Co2PtPd (space group Cmmm) | PBE | lattice parameter a 5.365 Å | unit-cell edge length b 7.448 Å | lattice parameter c 2.680 Å
rock-salt YBi (space group Fm-3m), (110) surface, 13.2 Å film | vdW-DF-cx | WF 3.62 eV